Calculated properties

Ca2Ir4GeSi3 (P-4m2)
functional: r²SCAN
elastic stiffness C11: 220 GPa
elastic stiffness C12: 143 GPa
elastic stiffness C13: 130 GPa
elastic stiffness C33: 220 GPa
elastic stiffness C44: 51.2 GPa
elastic stiffness C66: 76.0 GPa